Calculated properties

compound  space group  method  formation energy from the elements [eV atom⁻¹]
Mn2FeNi9  #164  DFT-r2SCAN  -0.19